Computed values

Boltzmann equation in r2SCAN+rVV10 predicts that CuPt-ordered GaInAs₂ (R3m) (temperature: 300) has a mean phonon thermal conductivity κph at 300 K calculated using r2SCAN with van der Waals corrections of 19.5 W/(m K), a κ_lat along the lowest-conductivity axis (T = 300 K, BTE, r²SCAN) of 17.61 W/(m K), a κL,max/κL,min at 300 K (r2SCAN, BTE) of 1.16, a mean ratio of phonon line width to phonon frequency at 300 K (DFT-BTE, r2SCAN) of 0.80 % and an off-diagonal share of the lattice thermal conductivity at 300 K from r2SCAN Boltzmann transport of 0.34 %. When In0.5Ga0.5As (alloy, F-43m) is measured, the thermal conductivity is 0.05 W/(cm K) (polycrystal, lattice part, minimum of the alloy series).

Boltzmann equation in r2SCAN+rVV10 predicts that VMgS₂ (R3̄m) (temperature: 300) (remark: without scattering by spins) has a mean phonon thermal conductivity κph at 300 K calculated using r2SCAN with van der Waals corrections of 12.4 W/(m K), a κ_lat along the lowest-conductivity axis (T = 300 K, BTE, r²SCAN) of 12.24 W/(m K) and a κL,max/κL,min at 300 K (r2SCAN, BTE) of 1.01.

Boltzmann equation in r2SCAN+rVV10 predicts that Be₄ZnTe₅ (I4̄) (temperature: 300) has a mean phonon thermal conductivity κph at 300 K calculated using r2SCAN with van der Waals corrections of 23.1 W/(m K), a κ_lat along the lowest-conductivity axis (T = 300 K, BTE, r²SCAN) of 22.94 W/(m K), a κL,max/κL,min at 300 K (r2SCAN, BTE) of 1.01, a mean ratio of phonon line width to phonon frequency at 300 K (DFT-BTE, r2SCAN) of 0.51 % and an off-diagonal share of the lattice thermal conductivity at 300 K from r2SCAN Boltzmann transport of 0.39 %.

Boltzmann equation in r2SCAN+D4 gives ZrCl₂ (P6₃/mmc) (temperature: 300) a mean phonon thermal conductivity κph at 300 K calculated using r2SCAN with van der Waals corrections of 25.4 W/(m K), a κ_lat along the lowest-conductivity axis (T = 300 K, BTE, r²SCAN) of 1.21 W/(m K), a κL,max/κL,min at 300 K (r2SCAN, BTE) of 30.92, a mean ratio of phonon line width to phonon frequency at 300 K (DFT-BTE, r2SCAN) of 0.39 % and an off-diagonal share of the lattice thermal conductivity at 300 K from r2SCAN Boltzmann transport of 0.11 %.

Boltzmann equation in r2SCAN+rVV10 gives In₄AsP₃ (I4̄2m) (temperature: 300) a mean phonon thermal conductivity κph at 300 K calculated using r2SCAN with van der Waals corrections of 39.9 W/(m K), a κ_lat along the lowest-conductivity axis (T = 300 K, BTE, r²SCAN) of 39.28 W/(m K), a κL,max/κL,min at 300 K (r2SCAN, BTE) of 1.03, a mean ratio of phonon line width to phonon frequency at 300 K (DFT-BTE, r2SCAN) of 0.62 % and an off-diagonal share of the lattice thermal conductivity at 300 K from r2SCAN Boltzmann transport of 0.31 %.

Boltzmann equation in r2SCAN+rVV10 gives Sn₄Tl₃CsS₆ (P2₁) (temperature: 300) a mean phonon thermal conductivity κph at 300 K calculated using r2SCAN with van der Waals corrections of 0.38 W/(m K), a κ_lat along the lowest-conductivity axis (T = 300 K, BTE, r²SCAN) of 0.28 W/(m K), a κL,max/κL,min at 300 K (r2SCAN, BTE) of 1.95, a mean ratio of phonon line width to phonon frequency at 300 K (DFT-BTE, r2SCAN) of 6.86 % and an off-diagonal share of the lattice thermal conductivity at 300 K from r2SCAN Boltzmann transport of 48.96 %.

Boltzmann equation in r2SCAN+rVV10 predicts that AlInP₂ (P4̄m2) (temperature: 300) has a mean phonon thermal conductivity κph at 300 K calculated using r2SCAN with van der Waals corrections of 37.6 W/(m K), a κ_lat along the lowest-conductivity axis (T = 300 K, BTE, r²SCAN) of 29.19 W/(m K), a κL,max/κL,min at 300 K (r2SCAN, BTE) of 1.43, a mean ratio of phonon line width to phonon frequency at 300 K (DFT-BTE, r2SCAN) of 0.60 % and an off-diagonal share of the lattice thermal conductivity at 300 K from r2SCAN Boltzmann transport of 0.00 %.

Boltzmann equation in r2SCAN+rVV10 gives In₆Tl₄HgCs₈ (R3c) (temperature: 300) a mean phonon thermal conductivity κph at 300 K calculated using r2SCAN with van der Waals corrections of 0.21 W/(m K), a κ_lat along the lowest-conductivity axis (T = 300 K, BTE, r²SCAN) of 0.20 W/(m K), a κL,max/κL,min at 300 K (r2SCAN, BTE) of 1.11, a mean ratio of phonon line width to phonon frequency at 300 K (DFT-BTE, r2SCAN) of 6.05 % and an off-diagonal share of the lattice thermal conductivity at 300 K from r2SCAN Boltzmann transport of 34.36 %.

Boltzmann equation in r2SCAN+rVV10 predicts that VMg₃S₄ (Pm3̄m) (temperature: 300) (remark: without scattering by spins) has a mean phonon thermal conductivity κph at 300 K calculated using r2SCAN with van der Waals corrections of 22.9 W/(m K), a κ_lat along the lowest-conductivity axis (T = 300 K, BTE, r²SCAN) of 22.92 W/(m K) and a κL,max/κL,min at 300 K (r2SCAN, BTE) of 1.00.

Boltzmann equation in r2SCAN+rVV10 gives IrAsS (Pca2₁) (temperature: 300) a mean phonon thermal conductivity κph at 300 K calculated using r2SCAN with van der Waals corrections of 38.8 W/(m K), a κ_lat along the lowest-conductivity axis (T = 300 K, BTE, r²SCAN) of 36.65 W/(m K), a κL,max/κL,min at 300 K (r2SCAN, BTE) of 1.11, a mean ratio of phonon line width to phonon frequency at 300 K (DFT-BTE, r2SCAN) of 0.20 % and an off-diagonal share of the lattice thermal conductivity at 300 K from r2SCAN Boltzmann transport of 0.13 %.

Boltzmann equation in r2SCAN+rVV10 predicts that Lu₂O₂Se (P3̄m1) (temperature: 300) has a mean phonon thermal conductivity κph at 300 K calculated using r2SCAN with van der Waals corrections of 16.1 W/(m K), a κ_lat along the lowest-conductivity axis (T = 300 K, BTE, r²SCAN) of 11.41 W/(m K), a κL,max/κL,min at 300 K (r2SCAN, BTE) of 1.61, a mean ratio of phonon line width to phonon frequency at 300 K (DFT-BTE, r2SCAN) of 0.91 % and an off-diagonal share of the lattice thermal conductivity at 300 K from r2SCAN Boltzmann transport of 0.58 %.

Boltzmann equation in r2SCAN+rVV10 gives ZnCu₂Ge₅P₈ (C2) (temperature: 300) a mean phonon thermal conductivity κph at 300 K calculated using r2SCAN with van der Waals corrections of 36.7 W/(m K), a κ_lat along the lowest-conductivity axis (T = 300 K, BTE, r²SCAN) of 34.81 W/(m K), a κL,max/κL,min at 300 K (r2SCAN, BTE) of 1.09 and a mean ratio of phonon line width to phonon frequency at 300 K (DFT-BTE, r2SCAN) of 0.61 %.

Boltzmann equation in r2SCAN+rVV10 predicts that MoSCl (F4̄3m) (temperature: 300) has a mean phonon thermal conductivity κph at 300 K calculated using r2SCAN with van der Waals corrections of 7.8 W/(m K), a κ_lat along the lowest-conductivity axis (T = 300 K, BTE, r²SCAN) of 7.80 W/(m K), a κL,max/κL,min at 300 K (r2SCAN, BTE) of 1.00, a mean ratio of phonon line width to phonon frequency at 300 K (DFT-BTE, r2SCAN) of 0.50 % and an off-diagonal share of the lattice thermal conductivity at 300 K from r2SCAN Boltzmann transport of 1.00 %.

Boltzmann equation in r2SCAN+rVV10 predicts that SnGa₂BeN₄ (I4̄2m) (temperature: 300) has a mean phonon thermal conductivity κph at 300 K calculated using r2SCAN with van der Waals corrections of 53.0 W/(m K), a κ_lat along the lowest-conductivity axis (T = 300 K, BTE, r²SCAN) of 45.67 W/(m K), a κL,max/κL,min at 300 K (r2SCAN, BTE) of 1.24, a mean ratio of phonon line width to phonon frequency at 300 K (DFT-BTE, r2SCAN) of 0.35 % and an off-diagonal share of the lattice thermal conductivity at 300 K from r2SCAN Boltzmann transport of 0.28 %.

Boltzmann equation in r2SCAN+rVV10 gives Pt₂Pr₂O₇ (Fd3̄m) (temperature: 300) a mean phonon thermal conductivity κph at 300 K calculated using r2SCAN with van der Waals corrections of 15.7 W/(m K), a κ_lat along the lowest-conductivity axis (T = 300 K, BTE, r²SCAN) of 15.67 W/(m K), a κL,max/κL,min at 300 K (r2SCAN, BTE) of 1.00, a mean ratio of phonon line width to phonon frequency at 300 K (DFT-BTE, r2SCAN) of 1.40 % and an off-diagonal share of the lattice thermal conductivity at 300 K from r2SCAN Boltzmann transport of 3.00 %.

Boltzmann equation in r2SCAN+rVV10 gives ZnCaBr₄ (Pnma) (temperature: 300) a mean phonon thermal conductivity κph at 300 K calculated using r2SCAN with van der Waals corrections of 0.60 W/(m K), a κ_lat along the lowest-conductivity axis (T = 300 K, BTE, r²SCAN) of 0.57 W/(m K), a κL,max/κL,min at 300 K (r2SCAN, BTE) of 1.14, a mean ratio of phonon line width to phonon frequency at 300 K (DFT-BTE, r2SCAN) of 4.86 % and an off-diagonal share of the lattice thermal conductivity at 300 K from r2SCAN Boltzmann transport of 28.64 %.

Boltzmann equation in r2SCAN+rVV10 gives Cs4BeBiAs (P21/m) (temperature: 300) a mean phonon thermal conductivity κph at 300 K calculated using r2SCAN with van der Waals corrections of 0.45 W/(m K), a κ_lat along the lowest-conductivity axis (T = 300 K, BTE, r²SCAN) of 0.44 W/(m K), a κL,max/κL,min at 300 K (r2SCAN, BTE) of 1.06, a mean ratio of phonon line width to phonon frequency at 300 K (DFT-BTE, r2SCAN) of 4.99 % and an off-diagonal share of the lattice thermal conductivity at 300 K from r2SCAN Boltzmann transport of 19.57 %.

Boltzmann equation in r2SCAN+rVV10 predicts that Mn3VS4 (Pm-3m) (temperature: 300) (remark: without scattering by spins) has a mean phonon thermal conductivity κph at 300 K calculated using r2SCAN with van der Waals corrections of 9.4 W/(m K), a κ_lat along the lowest-conductivity axis (T = 300 K, BTE, r²SCAN) of 9.39 W/(m K) and a κL,max/κL,min at 300 K (r2SCAN, BTE) of 1.00.

Boltzmann equation in r2SCAN+rVV10 predicts that CsSbTe4 (P21/c) (temperature: 300) has a mean phonon thermal conductivity κph at 300 K calculated using r2SCAN with van der Waals corrections of 0.43 W/(m K), a κ_lat along the lowest-conductivity axis (T = 300 K, BTE, r²SCAN) of 0.24 W/(m K), a κL,max/κL,min at 300 K (r2SCAN, BTE) of 2.57, a mean ratio of phonon line width to phonon frequency at 300 K (DFT-BTE, r2SCAN) of 4.70 % and an off-diagonal share of the lattice thermal conductivity at 300 K from r2SCAN Boltzmann transport of 29.98 %.

Boltzmann equation in r2SCAN+rVV10 gives Ga₂LiAsSe₂ (I4̄m2) (temperature: 300) a mean phonon thermal conductivity κph at 300 K calculated using r2SCAN with van der Waals corrections of 17.8 W/(m K), a κ_lat along the lowest-conductivity axis (T = 300 K, BTE, r²SCAN) of 8.57 W/(m K), a κL,max/κL,min at 300 K (r2SCAN, BTE) of 2.62, a mean ratio of phonon line width to phonon frequency at 300 K (DFT-BTE, r2SCAN) of 0.86 % and an off-diagonal share of the lattice thermal conductivity at 300 K from r2SCAN Boltzmann transport of 0.34 %.

Boltzmann equation in r2SCAN+rVV10 gives Os₃Ge₄As₃ (Im3̄m) (temperature: 300) a mean phonon thermal conductivity κph at 300 K calculated using r2SCAN with van der Waals corrections of 13.4 W/(m K), a κ_lat along the lowest-conductivity axis (T = 300 K, BTE, r²SCAN) of 13.43 W/(m K), a κL,max/κL,min at 300 K (r2SCAN, BTE) of 1.00, a mean ratio of phonon line width to phonon frequency at 300 K (DFT-BTE, r2SCAN) of 0.32 % and an off-diagonal share of the lattice thermal conductivity at 300 K from r2SCAN Boltzmann transport of 2.46 %.

Boltzmann equation in r2SCAN+rVV10 predicts that pyrite-type MgTe2 (Pa-3) (temperature: 300) has a mean phonon thermal conductivity κph at 300 K calculated using r2SCAN with van der Waals corrections of 4.4 W/(m K), a κ_lat along the lowest-conductivity axis (T = 300 K, BTE, r²SCAN) of 4.38 W/(m K), a κL,max/κL,min at 300 K (r2SCAN, BTE) of 1.00, a mean ratio of phonon line width to phonon frequency at 300 K (DFT-BTE, r2SCAN) of 1.39 % and an off-diagonal share of the lattice thermal conductivity at 300 K from r2SCAN Boltzmann transport of 2.23 %.

Boltzmann equation in r2SCAN+rVV10 predicts that Ga₃AsSe₃ (R3m) (temperature: 300) has a mean phonon thermal conductivity κph at 300 K calculated using r2SCAN with van der Waals corrections of 9.9 W/(m K), a κ_lat along the lowest-conductivity axis (T = 300 K, BTE, r²SCAN) of 9.56 W/(m K), a κL,max/κL,min at 300 K (r2SCAN, BTE) of 1.12, a mean ratio of phonon line width to phonon frequency at 300 K (DFT-BTE, r2SCAN) of 0.68 % and an off-diagonal share of the lattice thermal conductivity at 300 K from r2SCAN Boltzmann transport of 1.11 %.

Boltzmann equation in r2SCAN+rVV10 gives Zn₄MgS₅ (I4̄) (temperature: 300) a mean phonon thermal conductivity κph at 300 K calculated using r2SCAN with van der Waals corrections of 20.9 W/(m K), a κ_lat along the lowest-conductivity axis (T = 300 K, BTE, r²SCAN) of 20.30 W/(m K), a κL,max/κL,min at 300 K (r2SCAN, BTE) of 1.05, a mean ratio of phonon line width to phonon frequency at 300 K (DFT-BTE, r2SCAN) of 1.46 % and an off-diagonal share of the lattice thermal conductivity at 300 K from r2SCAN Boltzmann transport of 0.77 %.